Calculated properties

Formula & Case & Method & Remark & Result \\
\hline
Co(acac) adsorbed on Co/Si-terminated CoSi(100) & acac: acetylacetonate & RPBE//rev-vdW-DF2 & the same calculation in rev-vdW-DF2 missed its lab check & formation energy (against Co(s), CH4(g), H2O(g) and H2(g)) 6.43 eV \\
SiH$_2$F adsorbate on a Mo/Si-terminated (110) slab of tetragonal MoSi$_2$ & - & optB88-vdW//rev-vdW-DF2 & the same calculation in rev-vdW-DF2 missed its lab check & formation energy (against HF(g), SiH4(g) and H2(g)) -2.22 eV \\
Ir(CH$_2$CHCH$_2$)(CO) on Ir(211) & - & rev-vdW-DF2 & this method missed its lab check & formation energy (against Ir(s), CH4(g), H2O(g) and H2(g)) 2.05 eV \\
atomic Ti adsorbed on Si/Ti-terminated C54-TiSi2(131) (axes a < b < c) & - & optB88-vdW//rev-vdW-DF2 & the same calculation in rev-vdW-DF2 missed its lab check & formation energy (against Ti(s)) 0.27 eV \\
CH$_3$CCH$_3$ on W(110) & - & optB88-vdW//rev-vdW-DF2 & the same calculation in rev-vdW-DF2 missed its lab check & formation energy (against CH4(g) and H2(g)) 1.66 eV \\
Al(C$_2$H$_5$)(CH$_3$O) surface species on an Al$_3$Ta(110) slab with aluminum termination & - & r2SCAN+rVV10//rev-vdW-DF2 & the same calculation in rev-vdW-DF2 missed its lab check & formation energy (against Al(s), CH4(g), H2O(g) and H2(g)) 0.41 eV \\
O-site N dopant in amorphous InGaZnO (In/Ga/Zn = 3/1/2) & at an O site with original In–O bond lengths of 2.03, 2.05 and 2.08 Å, E$_F$ at the CBM, referenced to ½N$_2$ and ½O$_2$ & DD-PBE0 & a learned potential made the glass; not checked against measurements, and a related check on crystals missed; one site in one model & formation energy (charge +1) 6.70 eV; formation energy (charge -1) 4.22 eV \\
SiF$_3$* on Si-terminated IrSi(011) (setting with b < a < c) & - & optB88-vdW//rev-vdW-DF2 & the same calculation in rev-vdW-DF2 missed its lab check & formation energy (against HF(g), SiH4(g) and H2(g)) -5.23 eV \\